First-principles data

* bare TiN(100), reaction [C4H10O3Si]H* + MoO2Cl2 → [C4H10O3Si]MoOCl2(OH)* at a full inhibitor layer of butyltrihydroxysilane (bound by Si(nBu)(OH)3 → SiC4H11O3* + ½ H2; 5.6 per nm²), less one molecule per cell,, 1.78 nm² cell: optB88-vdW//r2SCAN+rVV10 (remark: not checked against measurements) reaction energy with the products still adsorbed, referenced to the separated reactants -1.50 eV
* Ta(CH$_3$)Cl* + CH$_3$* formation from Ta(CH$_3$)$_2$Cl* on the (10$\bar{1}$1) plane of ε-TaN with a terminating N layer: r2SCAN+rVV10//rev-vdW-DF2 (remark: this method puts whole depositions too far uphill) reaction energy relative to isolated adsorbed species, without coadsorbate interactions -0.35 eV
* the reaction CH3C* + O* → CH2C* + OH* on Co(0001): optB88-vdW//rev-vdW-DF2 (remark: not checked against measurements) reaction energy relative to isolated adsorbed species, without coadsorbate interactions 0.50 eV
* dissociation of adsorbed SiF(CH$_3$)$_3$ into adsorbed Si(CH$_3$)$_3$ and F on Ir(111): optB88-vdW//rev-vdW-DF2 (remark: not checked against measurements) reaction energy relative to isolated adsorbed species, without coadsorbate interactions 0.69 eV
* bare Mo(110) surface, reaction MoO2Cl2 → MoO2Cl* + Cl* at a full inhibitor layer of 1,3-dimethylimidazol-2-ylidene (bound by IMe → C5H7N2* + ½ H2; 2.6 per nm²), less one molecule per cell,, 1.54 nm² surface unit cell: optB88-vdW//r2SCAN+rVV10 (remark: not checked against measurements; its electronic state is in doubt) reaction energy with the products still adsorbed, referenced to the separated reactants -4.24 eV
* amorphous SiO$_2$ surface with an OH density of 4.1 nm⁻², reaction [C4H12NSi]* + Ru(cymene)(chd) → [C4H12NSi]Ru(cymene)* + chd (Ru(cymene)(chd) = (1,3-cyclohexadiene)(p-cymene)ruthenium) at a full inhibitor layer of bis(dimethylamino)dimethylsilane (bound by SiMe2(NMe2)2 + H* → SiC4H12N* + C2H7N; 2.1 per nm²), 1.45 nm² surface unit cell: HSE06-D3(BJ)//r2SCAN+rVV10 (remark: not checked against measurements; a spectator ligand has slipped on or left its metal; one patch of a glass that a learned potential made; the slab has a lower form) reaction energy from the separated reactants to the separated products 2.53 eV
* 2×1 reconstruction of Si(100) with one NH$_2$ and one H coadsorbed on each dimer and NH$_2$ at the same end of every dimer in a row, reaction Si-H* + SiMe3(NMe2) → Si-SiMe3* + HNMe2 (SiMe3(NMe2) = (dimethylamino)trimethylsilane), 1.18 nm² surface unit cell: r2SCAN+rVV10 (remark: not checked against measurements) reaction energy with the products still adsorbed, referenced to the separated reactants -0.28 eV, reaction energy from the separated reactants to the separated products 0.09 eV, energy cost of desorbing the volatile by-product 0.37 eV
* the reaction BH3* + Cl* → BH2* + HCl* on Cu(111): r2SCAN+rVV10//rev-vdW-DF2 (remark: not checked against measurements) reaction energy relative to isolated adsorbed species, without coadsorbate interactions 1.95 eV
* the reaction NHN* → NH* + N* on Rh(111): RPBE//rev-vdW-DF2 (remark: not checked against measurements) reaction energy relative to isolated adsorbed species, without coadsorbate interactions -1.24 eV
* the reaction RuH2(PF3)2* → RuH(PF3)2* + H* on Ru(0001): RPBE//rev-vdW-DF2 (remark: this method puts whole depositions too far uphill; a ligand is bound by another atom than usual; a bond is so stretched that an adsorbate may be little more than its pieces) reaction energy relative to isolated adsorbed species, without coadsorbate interactions -0.06 eV
* reaction TiI* + H* → Ti* + HI* on Si-terminated TiSi(210) (axes b < c < a): optB88-vdW//rev-vdW-DF2 (remark: this method puts whole depositions too far uphill) reaction energy relative to isolated adsorbed species, without coadsorbate interactions 2.19 eV
* dissociation of adsorbed CH$_3$F into adsorbed CH$_3$ and F on W(110): r2SCAN+rVV10//rev-vdW-DF2 (remark: not checked against measurements) reaction energy relative to isolated adsorbed species, without coadsorbate interactions -2.48 eV
* model native oxide of Mo: a-MoO$_3$, 4.1 OH nm⁻², reaction O-[C3H9Si]* + MoO2Cl2 → O-MoOCl2(O[C3H9Si])* at a full inhibitor layer of (dimethylamino)trimethylsilane (bound by SiMe3(NMe2) + H* → SiC3H9* + C2H7N; 2.7 per nm²), less one molecule per cell,, 1.46 nm² surface unit cell: ωB97M-V//r2SCAN+rVV10 (remark: not checked against measurements; one patch of a glass that a learned potential made) reaction energy with the products still adsorbed, referenced to the separated reactants 0.06 eV
* surface decomposition of SiH$_2$Cl$_2$* to SiH$_2$Cl* + Cl* on the Si termination of NbSi$_2$(10$\bar{1}$2): RPBE//rev-vdW-DF2 (remark: not checked against measurements) reaction energy relative to isolated adsorbed species, without coadsorbate interactions -0.60 eV
* the reaction Al(CH3CH(CH2)CH3)2(EtCp)* → Al(CH3CH(CH2)CH3)(EtCp)* + CH3CH(CH2)CH3* on Al/Co-terminated CoAl(110): rev-vdW-DF2 (remark: this method puts whole depositions too far uphill; the program warned about an electronic state) reaction energy relative to isolated adsorbed species, without coadsorbate interactions -0.59 eV
* the reaction MoO(NH3)(OH)* → MoO(NH2)(OH)* + H* on Mo/N-terminated β-Mo2N(001): RPBE//rev-vdW-DF2 (remark: this method puts whole depositions too far uphill) reaction energy relative to isolated adsorbed species, without coadsorbate interactions -0.06 eV
* elementary step *SiO → *O + *Si on the Al/Sc-terminated (111) surface of Al$_3$Sc: RPBE//rev-vdW-DF2 (remark: not checked against measurements) reaction energy relative to isolated adsorbed species, without coadsorbate interactions -1.29 eV
* reaction Si$_2$H$_6$* + Cl* → SiH$_3$SiH$_2$* + HCl* on the Co/Si-terminated CoSi(100) surface: RPBE//rev-vdW-DF2 (remark: not checked against measurements) reaction energy relative to isolated adsorbed species, without coadsorbate interactions 0.48 eV
* loss of one Cl atom from adsorbed SiCl$_2$OCH(CH$_3$)$_2$ to the surface, forming SiClOCH(CH$_3$)$_2$* and Cl*, on Si-terminated TiSi$_2$ (C54) (111): rev-vdW-DF2 (remark: not checked against measurements) reaction energy relative to isolated adsorbed species, without coadsorbate interactions 0.33 eV
* elementary step SiH$_2$N(CH$_3$)$_2$* → N(CH$_3$)$_2$* + SiH$_2$* over the Si termination of hexagonal MoSi$_2$(10$\bar{1}$1): RPBE//rev-vdW-DF2 (remark: not checked against measurements; the surface itself rearranges) reaction energy relative to isolated adsorbed species, without coadsorbate interactions -0.15 eV
* bare GaN(10$\bar{1}$0) slab, etch step *NH2 + *NH → *N + NH3(g) (NH3 forming from NH2 and a neighbouring NH; once the site has reacted with 3 HCl), 0.99 nm² supercell: rev-vdW-DF2//r2SCAN+rVV10 (remark: not checked against measurements; the initial surface may have a lower form) ΔE$_{rxn}$ (to separated products) 3.75 eV, reaction energy (to the adsorbed products, before desorption) 2.44 eV
* H–O bond scission of OH* to H* + O* over the Al termination of Al$_3$Ti(110): rev-vdW-DF2 (remark: not checked against measurements) reaction energy relative to isolated adsorbed species, without coadsorbate interactions -0.72 eV
* amorphous Si3N4 with 4.3 NH2 and 4.3 NH per nm², reaction [C4H10O3Si]H* + Hf(NMe2)4 → [C4H10O3Si]Hf(NMe2)3* + HNMe2 (Hf(NMe2)4 = tetrakis(dimethylamido)hafnium) at a full inhibitor layer of butyltrihydroxysilane (bound by Si(nBu)(OH)3 + NH2* → SiC4H11O3* + NH3; 3.4 per nm²), less one molecule per cell,, 1.16 nm² cell: HSE06-D3(BJ)//r2SCAN+rVV10 (remark: not checked against measurements; its edge-sharing tetrahedra may be unusually reactive; one patch of a glass that a learned potential made; the reference layer relaxed to a lower form; the slab has a lower form) reaction energy with the products still adsorbed, referenced to the separated reactants -1.77 eV
* reaction Rh(acac)2* → Rh(acac)* + acac* on Si-terminated MnP-type RhSi(011) (axes b < a < c), acac: acetylacetonate: RPBE//rev-vdW-DF2 (remark: this method puts whole depositions too far uphill) reaction energy relative to isolated adsorbed species, without coadsorbate interactions -0.27 eV